[HSE06+SOC] Ca4O6Pt [R-3c, #167], electron transport: maximum S²σ/τ at 300 K = 19 ×10¹⁰ W/(m K² s), maximum S²σ/τ at 600 K = 34 ×10¹⁰ W/(m K² s), maximum S²σ/τ at 900 K = 37 ×10¹⁰ W/(m K² s)